DFT results

α-cristobalite SiO2(101) slab bearing 4.9 single silanols (≡Si-OH) per square nanometer of surface, band of the twist of CH2 bonded to C and N (one mode per cell) at the reacting site before the step O-Hf(NEtMe)(OH)2* + H2O → O-Hf(OH)3* + HNEtMe (earlier: Hf(NEtMe)4 binds at O-H and loses NEtMe as HNEtMe, then H2O replaces the grafted group's NEtMe with OH, releasing HNEtMe (twice)), supercell cross-section 1.6 nm²; r2SCAN+rVV10 (remark: such values missed their lab check in r2SCAN+rVV10); harmonic normal-mode frequency: 1339 cm⁻¹